Calculated properties

RPBE//rev-vdW-DF2 run on TaI5* → TaI4* + I* on the Al-terminated Al3Ta(110) surface finished: activation barrier from the adsorbed reactant = 0.27 eV, energy of the transition state relative to the gas-phase reactant = -0.83 eV